Computed values

the hafnium tantalum tungsten carbide HfTa2WC4 in Cm was studied in r²SCAN, where its Ta–neighbour distance averaged over the 6 closest atoms equals 2.230 angstrom.